An In atom (with a share of the trapped electrons; neighbours O at 2.13, 2.18, 2.24 and 2.26 Å; nearest metal In at 2.81 Å; 3.74 Å from the defect) at interstitial H (charge -1; as a hydroxyl; nearest metals Zn at 2.3 Å, In at 2.5 Å, In at 2.6 Å, In at 3.0 Å and Ga at 3.5 Å) in amorphous InGaZnO4 of low density (5.53 g/cm³) was studied in r2SCAN ΔSCF (remark: not checked against measurements; a learned potential made the glass; metals trap two of the electrons, and in HSE06 such forms are almost never as stable as charge +1; includes a lasting rearrangement of the glass; without the cell's charged background, about 0.2 eV higher per unit of positive charge), where its core-level In 3d binding-energy shift (relative to its element's mean in the defect-free film) equals -0.40 eV.